First-principles data

At the RPBE level, Heusler FeCo2In in Fm-3m (remark: doubtful) shows a density of states within about 0.2 eV of the Fermi energy of 0.321 states/eV per atom and a DOS spin polarization near EF of 26.56 %.